DFT results

compound	case	theory	remark	overall reaction energy, normalised to the number of atoms removed [eV]
amorphous Al2O3 (7.2 F nm⁻²)	reaction Al* + 3 F* + Al(CH3)3(g) → Al vacancy + AlF2(CH3)(g) + AlF(CH3)2(g) at a top Al atom (originally bonded to 2 O and 2 F), surface unit cell of 1.11 nm²	HSE06-D3(BJ)//r²SCAN+rVV10	r2SCAN+rVV10 missed its lab check on which materials etch; one patch of a glass that a learned potential made; the surface is metastable, as it has a lower form	2.80
HfF4(100) with one added HfF4 unit	reaction Hf* + 4 F* + 3 CH4(g) → HfF(CH3)3(g) + 3 HF(g) at the added Hf atom (originally bonded to 6 F), surface unit cell of 1.52 nm²	RPBE//r²SCAN+rVV10	r2SCAN+rVV10 missed its lab check on which materials etch	6.89